Calculated properties

We ran PBE on AcPo (space group Fm-3m) and found that its energy of formation is -1.2 eV per atom. When BeGa2S4 (space group I-4) is calculated with r2SCAN+rVV10, the energy of formation is -0.9 eV per atom. When Os8PdW (space group No. 38) is calculated with PBE, the energy of formation is 0.0 eV per atom. When AuNa2P (space group No. 63) is calculated with r²SCAN, the energy of formation is -0.6 eV per atom. When I2Li4Te (space group No. 111) is calculated with PBE, the energy of formation is -1.0 eV per atom. When C4FeLu2 (space group No. 72) is calculated with r²SCAN, the energy of formation is -0.3 eV per atom. We ran r²SCAN on AgAuCsRb (space group No. 216) and found that its energy of formation is -0.1 eV per atom. We ran r²SCAN on Co3GeSi2 (space group No. 62) and found that its energy of formation is -0.3 eV per atom. We ran PBE on C15 CaPt2 (space group No. 227) and found that its energy of formation is -0.9 eV per atom. When AlGaTe4Zn (space group No. 82) is calculated with r2SCAN+rVV10, the energy of formation is -0.5 eV per atom. When BiKO7P2 (space group No. 14) is calculated with r²SCAN, the energy of formation is -2.2 eV per atom. When Co6Fe6Sc (space group No. 166) is calculated with r²SCAN, the energy of formation is -0.2 eV per atom. When AgBiSr2 (space group No. 225) is calculated with r²SCAN, the energy of formation is -0.7 eV per atom. We ran r²SCAN on Ca5Ru9Si4 (space group No. 166) (spin-restricted) and found that its energy of formation is -0.3 eV per atom. When Cl2CsI2Lu (space group No. 13) is calculated with r2SCAN+rVV10, the energy of formation is -2.1 eV per atom. We ran r2SCAN+rVV10 on CdSO4 (space group Cmcm) and found that its energy of formation is -1.6 eV per atom. Measurements on CdSO4 (Pmn21) find a formation enthalpy of -935 kJ/mol (298 K).